Task: estimate the DFT (PBEsol) result for TaCr3S8 [R-3m] (120° magnetic order).
Answer: average distance from each atom to its closest neighbor 2.348 Å